r2SCAN-D4//ωB97X-D3(BJ) gives gaseous N2O (name: nitrous oxide) (remark: not checked against measurements; the ion is at best metastable) a VDE (anion) of 1.62 eV.
CCSD(T)//ωB97X-D3(BJ) gives gaseous RhCl2(NH2) (name: amidodichlororhodium) (remark: not checked against measurements) a VDE (anion) of 3.37 eV.
ωB97M-V//ωB97X-D3(BJ) gives gaseous Al(OH2) (name: aquaaluminium) (remark: not checked against measurements) a vertical detachment energy (VDE) of the structurally rearranged anion of 1.36 eV.
CCSD(T)//ωB97X-D3(BJ) predicts that gaseous CF3CH=CF2 (name: 1,1,3,3,3-pentafluoropropene) (remark: not checked against measurements) has a VDE (anion) of 1.42 eV.
r2SCAN-D4//ωB97X-D3(BJ) predicts that gaseous BCl2(NH2) (name: aminodichloroborane) (remark: not checked against measurements; the ion is at best metastable) has a VDE (anion) of 0.83 eV.
B2GP-PLYP-D3(BJ)//ωB97X-D3(BJ) predicts that gaseous P(SH) (name: (sulfanyl)phosphorus) (remark: not checked against measurements) has a VDE (anion) of 1.29 eV.
ωB97M-V//ωB97X-D3(BJ) gives gaseous MoCpMe(CO) (name: carbonyl(cyclopentadienyl)(methyl)molybdenum) (remark: not checked against measurements) a VDE (anion) of 1.49 eV.
ωB97M-V//ωB97X-D3(BJ) gives gaseous WO (name: tungsten monoxide) (remark: not checked against measurements; includes a large, rough spin-orbit shift) a VDE (anion) of 1.12 eV.
CCSD(T)//ωB97X-D3(BJ) predicts that gaseous S(OMe)2 (name: dimethoxosulfur) (remark: not checked against measurements; spin-contaminated) has a VDE (anion) of 2.39 eV.
ωB97M-V//ωB97X-D3(BJ) gives gaseous TiO(OH) (name: hydroxooxotitanium) (remark: not checked against measurements; a ground state's spin is unsure; not a one-electron transition, so may not be a spectrum's first strong band) a VDE (anion) of 1.10 eV.
B2GP-PLYP-D3(BJ)//ωB97X-D3(BJ) gives gaseous Ti(OMe) (name: methoxotitanium) (remark: not checked against measurements) a VDE (anion) of 0.75 eV.
CCSD(T)//ωB97X-D3(BJ) gives gaseous CoCl2(NH2) (name: amidodichlorocobalt) (remark: not checked against measurements; not a one-electron transition, so may not be a spectrum's first strong band) a VDE (anion) of 3.92 eV.
PBE0-D3(BJ)//ωB97X-D3(BJ) predicts that gaseous c-C4F8 (name: octafluorocyclobutane) (remark: not checked against measurements) has a VDE (anion) of 2.01 eV.
ωB97M-V//ωB97X-D3(BJ) predicts that gaseous Ti(OH) (name: hydroxotitanium) (remark: not checked against measurements) has a VDE (anion) of 0.84 eV.
B2GP-PLYP-D3(BJ)//ωB97X-D3(BJ) predicts that gaseous Co(CO)2 (name: dicarbonylcobalt) (remark: not checked against measurements; the double hybrid and the other functionals disagree; a ground state's spin is unsure; spin-contaminated) has a VDE (anion) of -0.36 eV.
ωB97M-V//ωB97X-D3(BJ) gives gaseous RuEt (name: ethylruthenium) (remark: not checked against measurements; spin-contaminated) a VDE (anion) of 0.67 eV.
ωB97M-V//ωB97X-D3(BJ) predicts that gaseous RuF2(OH) (name: difluoro(hydroxo)ruthenium) (remark: not checked against measurements; a ground state's spin is unsure; not a one-electron transition, so may not be a spectrum's first strong band) has a VDE (anion) of 3.18 eV.
CCSD(T)//ωB97X-D3(BJ) predicts that gaseous Co(SiH3)(CO)2 (name: dicarbonyl(silyl)cobalt) (remark: not checked against measurements; spin-contaminated) has a VDE (anion) of 2.69 eV.
PBE0-D3(BJ)//ωB97X-D3(BJ) predicts that gaseous InMe3(NMe3) (name: trimethyl(trimethylamine)indium) (remark: not checked against measurements; the ion is at best metastable) has a vertical detachment energy of the anion (weakly bound fragments) of 1.08 eV.
B2GP-PLYP-D3(BJ)//ωB97X-D3(BJ) gives gaseous Mo(CO)(PH3) (name: carbonyl(phosphine)molybdenum) (remark: not checked against measurements) a vertical detachment energy (VDE) of the structurally rearranged anion of 2.19 eV.
ωB97M-V//ωB97X-D3(BJ) predicts that gaseous MoCp2(NH2)2 (name: diamidobis(cyclopentadienyl)molybdenum) (remark: not checked against measurements; a ground state's spin is unsure; spin-contaminated) has a VDE (anion) of 1.18 eV.
r2SCAN-D4//ωB97X-D3(BJ) gives gaseous HfI3 (name: hafnium triiodide) (remark: not checked against measurements; a ground state's spin is unsure; probably a little low, as the bonds to iodine come out too short) a VDE (anion) of 1.54 eV.
r2SCAN-D4//ωB97X-D3(BJ) predicts that gaseous SiF4(NHMe2) (name: (dimethylamine)tetrafluorosilicon) (remark: not checked against measurements; the ion is at best metastable) has a vertical detachment energy of the anion (weakly bound fragments) of 2.69 eV.
CCSD(T)//ωB97X-D3(BJ) predicts that gaseous IrOF2 (name: difluorooxoiridium) (remark: not checked against measurements; spin-contaminated) has a VDE (anion) of 3.46 eV.
B2GP-PLYP-D3(BJ)//ωB97X-D3(BJ) predicts that gaseous CoEt(CO)3 (name: tricarbonyl(ethyl)cobalt) (remark: not checked against measurements; spin-contaminated) has a vertical detachment energy (VDE) of the structurally rearranged anion of 2.26 eV.
B2GP-PLYP-D3(BJ)//ωB97X-D3(BJ) predicts that gaseous GaMe(OH2) (name: aqua(methyl)gallium) (remark: not checked against measurements; more diffuse functions might bind the anion more; the ion is at best metastable) has a vertical detachment energy of the anion (weakly bound fragments) of 0.23 eV.
PBE0-D3(BJ)//ωB97X-D3(BJ) gives gaseous AlMe(OH2) (name: aqua(methyl)aluminium) (remark: not checked against measurements; more diffuse functions might bind the anion more; the ion is at best metastable) a vertical detachment energy of the anion (weakly bound fragments) of 0.46 eV.
CCSD(T)//ωB97X-D3(BJ) predicts that gaseous BH2(AsH3) (name: (arsine)dihydridoboron) (remark: not checked against measurements) has a vertical detachment energy (VDE) of the structurally rearranged anion of 3.29 eV.
ωB97M-V//ωB97X-D3(BJ) gives gaseous Co(CO)(NO)(OH2) (name: aqua(carbonyl)(nitrosyl)cobalt) (remark: not checked against measurements; spin-contaminated; not a one-electron transition, so may not be a spectrum's first strong band) a vertical detachment energy of the anion (weakly bound fragments) of 2.36 eV.
B2GP-PLYP-D3(BJ)//ωB97X-D3(BJ) predicts that gaseous In(NMe3) (name: (trimethylamine)indium) (remark: not checked against measurements; more diffuse functions might bind the anion more; the ion is at best metastable) has a VDE (anion) of -0.01 eV.
r2SCAN-D4//ωB97X-D3(BJ) gives gaseous IrCp(CO)(SMe2) (name: carbonyl(cyclopentadienyl)(dimethyl sulfide)iridium) (remark: not checked against measurements; the ion is at best metastable) a vertical detachment energy of the anion (weakly bound fragments) of 1.98 eV.
B2GP-PLYP-D3(BJ)//ωB97X-D3(BJ) predicts that gaseous SiF3Cl (name: chlorotrifluorosilane) (remark: not checked against measurements) has a VDE (anion) of 2.65 eV.